DFT results

the reaction Rh(CH2CHCHCH2)(Cp)* → Rh(cyclo[CCHCHCHCH])(CH2CHCHCH2)* + H* on Rh(100) was studied in harmonic transition-state theory on rev-vdW-DF2 (remark: this method missed its lab check on barriers; it probably has a faster way to split), where its log10 of the reaction probability per incident gas molecule at 300 °C equals 0.0.
initially unpassivated 4H-SiC(11-20) with 22.4 nm⁻² adsorbed F (1.07 nm^2 surface supercell) was studied in r²SCAN+rVV10 (remark: a rebuilt layer, which a real surface needn't reach; this method missed its lab check on level shifts), where its valence band maximum of the slab's upper half relative to vacuum equals -6.85 eV and its LUMO level of the upper half of the slab relative to vacuum equals -4.74 eV.